Calculated properties

At the rev-vdW-DF2 level, interstitial B in the subsurface region of the Si-terminated C49 TiSi2(021) surface (axes a < c < b, 1.2 B atoms/nm², most stable site 2.37 to 4.73 Å deep) (remark: the real surface would probably be partly covered by its own adatoms; a host atom moved far off its site) shows a B local vibrational mode (LVM) frequency, lowest of three, host frozen of 328 cm⁻¹, a median of the three boron vibration frequencies in the rigid-lattice approximation of 550 cm⁻¹ and a ν_max(B) (highest of 3 modes, fixed host) of 649 cm⁻¹. According to rev-vdW-DF2, the activated complex for boron diffusion into the (010) face of NiSi terminated by nickel and silicon (b<a<c, 1.7 B/nm², connecting the ground-state surface site and the ground-state site at depth ≤ 2.15 Å) has a lower frequency of the two B modes orthogonal to the reaction coordinate in a rigid host of 337 cm⁻¹ and a higher of the two B vibrational frequencies perpendicular to the path (host atoms fixed) of 643 cm⁻¹.